Simulation summary

| compound | space group | system | method | remark | result |
|---|---|---|---|---|---|
| hydroxylated monoclinic HfO2(001), with 7.6 bridging OH per nm² | - | O atom (bonded to N, and to Hf of the surface) of intact adsorbed N2O, coverage 0.95 per nm² | HSE06 ΔSCF on r2SCAN+rVV10 geometries | not checked against measurements; less sure, as electrons probably drifted into a level that the hole pulls down | O 1s XPS chemical shift referenced to the O atom bonded to N in the free N2O molecule -0.76 eV |
| amorphous GaZnO_x (Ga/Zn = 1/5) | - | O atom (neighbours Zn at 1.80 Å (which has 3 O), Ga at 1.91 Å (4 O), Zn at 2.08 Å (4 O); 2.21 Å from the defect) at an O vacancy (charge +2; the missing O was bonded to 1 Ga and 3 Zn; nearest metals Ga at 2.0 Å, Zn at 2.1 Å, Zn at 2.6 Å, Zn at 2.7 Å and Ga at 3.2 Å) | HSE06 ΔSCF on r2SCAN geometries | not checked against measurements; a learned potential made the glass; without the cell's charged background, about 0.2 eV higher per unit of positive charge | core-electron binding energy shift ΔCEBE of O 1s from the O mean in the defect-free film 0.96 eV |
| ZrSiO4 | I41/amd | Al on Si's site next to interstitial H, charge 0, atom: O with 1 Al at 1.71 Å and 2 Zr at 2.04 to 2.21 Å, 1.7 Å from the defect | HSE06 ΔSCF on r2SCAN geometries | such values missed their lab check | ΔEB(O 1s) relative to the perfect crystal -0.81 eV |
| amorphous In-Ga-Zn oxide (In:Ga:Zn = 5:1:6) | - | O atom (neighbours Zn at 1.98 Å (which has 4 O), Zn at 1.98 Å (4 O), Zn at 2.07 Å (4 O), In at 2.17 Å (5 O); 2.45 Å from the defect) at an O vacancy holding one H (charge +1; as H on metal; the missing O was bonded to 2 In and 2 Zn; nearest metals In at 1.8 Å, In at 2.1 Å, Zn at 2.4 Å, Zn at 2.7 Å and Zn at 2.9 Å) | r2SCAN ΔSCF | not checked against measurements; a learned potential made the glass; includes a lasting rearrangement of the glass; without the cell's charged background, about 0.2 eV higher per unit of positive charge | core-electron binding energy shift ΔCEBE of O 1s from the O mean in the defect-free film 0.76 eV |
| metal-insulator-metal stack (monoclinic HfO2(010), Mo(110) electrodes, O excess of 5.6 atoms/nm²) | - | O atom (bonded to 3 Hf at 2.06 to 2.17 Å and 1 Mg at 2.28 Å; bonded to the added Mg; 4.4 Å into the monoclinic HfO2(010) from the electrode's outer plane) at Mg on Hf's site (3.2 Å into the monoclinic HfO2(010) from the electrode's outer plane) in a stack | LAK ΔSCF on r2SCAN geometries | atoms' shifts narrowly missed their lab check; one small model of the interface; the shift's zero is unsure by a few tenths of an eV | O 1s XPS chemical shift relative to the average binding energy 3–5.5 Å from the metal electrode in defect-free monoclinic HfO2(010) -0.38 eV |
| Cu2O | Pn-3m | Zn dopant on a Cu site (ZnCu), charge -1, atom: O with 3 Cu at 1.83 to 1.88 Å and 1 Zn at 1.98 Å, 2.0 Å from the defect | r2SCAN ΔSCF | such values missed their lab check; less sure, as charge may have moved towards the hole | ΔEB(O 1s) relative to the perfect crystal -1.07 eV; final-state term of the O 1s CLS (referenced to the defect-free bulk) -0.28 eV |
| monoclinic ZrO2 | P21/c | Y–Nb defect pair (YZr–NbZr), charge 0, atom: O with 1 Nb at 1.89 Å, 1 Zr at 2.20 Å and 1 Y at 2.24 Å, 1.9 Å from the defect | HSE06 ΔSCF on r2SCAN geometries | such values missed their lab check | O 1s BE shift referenced to the same crystallographic site in the pristine host 0.19 eV; O 1s BE shift referenced to the mean over O sites in the pristine host -0.06 eV |
| clean Ta(110) | - | O atom (bonded to 3 Ta of the surface; one of 3 alike) of reacted RuO4 (split into ORu (on Ta) and 3 × O (on Ta)), coverage = 0.81/nm2 | PBEsol ΔSCF on r2SCAN+rVV10 geometries | not checked against measurements; other products may be lower | O 1s BE shift (after adding the work function of the surface without adsorbates, reference: O attached to Ru in RuO4 vapor) -3.78 eV |
| amorphous InGaZnO_x (In/Ga/Zn molar ratio 5/1/3) | - | O atom (of a hydroxyl; neighbours Ga at 1.97 Å (which has 4 O), In at 2.16 Å (5 O), Zn at 2.35 Å (5 O); H at 0.994 Å; 0.99 Å from the defect) at interstitial H (charge +1; as a hydroxyl; nearest metals Ga at 2.3 Å, In at 2.5 Å, Ga at 2.8 Å, In at 2.9 Å and Zn at 3.0 Å) | LAK ΔSCF on r2SCAN geometries | a learned potential made the glass; includes a lasting rearrangement of the glass; without the cell's charged background, about 0.2 eV higher per unit of positive charge | core-electron binding energy shift ΔCEBE of O 1s from the O mean in the defect-free film 1.87 eV |
| hexagonal La2O3 | - | vacancy–Zr defect pair (VO–ZrLa), charge +1, on the O site with 6 La at 2.73 Å, atom: O with 1 Zr at 2.05 Å and 3 La at 2.43 to 2.47 Å, 2.1 Å from the defect | r2SCAN ΔSCF | such values missed their lab check | O 1s BE shift referenced to the same crystallographic site in the pristine host 0.45 eV; O 1s BE shift referenced to the mean over O sites in the pristine host 0.58 eV; initial-state O 1s binding-energy shift with respect to the corresponding site in the pristine crystal 0.49 eV; screening contribution to the O 1s binding-energy shift with respect to the corresponding site in the pristine crystal -0.04 eV |
| amorphous InZnO_x (In/Zn = 1/5) | - | O atom (neighbours Zn at 1.97 Å (which has 4 O), Zn at 1.98 Å (4 O), Zn at 1.99 Å (4 O), In at 2.10 Å (5 O); 3.58 Å from the defect) at an O vacancy (charge +2; the missing O was bonded to 1 In and 2 Zn; nearest metals In at 2.1 Å, Zn at 2.3 Å, Zn at 2.4 Å, Zn at 3.1 Å and Zn at 3.1 Å) | LAK ΔSCF on r2SCAN geometries | not checked against measurements; a learned potential made the glass; without the cell's charged background, about 0.2 eV higher per unit of positive charge | core-electron binding energy shift ΔCEBE of O 1s from the O mean in the defect-free film 0.10 eV |
| amorphous InGaZnO_x (In/Ga/Zn molar ratio 1/1/2) | - | O atom (of a hydroxyl; neighbours Zn at 1.96 Å (which has 4 O), Zn at 2.00 Å (5 O), In at 2.29 Å (6 O); H at 1.020 Å; 1.02 Å from the defect) at interstitial H (charge +1; as a hydroxyl; nearest metals Zn at 2.4 Å, Zn at 2.4 Å, Zn at 2.5 Å, In at 2.7 Å and Zn at 2.8 Å) | HSE06 ΔSCF on r2SCAN geometries | a learned potential made the glass; includes a lasting rearrangement of the glass; without the cell's charged background, about 0.2 eV higher per unit of positive charge | core-electron binding energy shift ΔCEBE of O 1s from the O mean in the defect-free film 0.77 eV |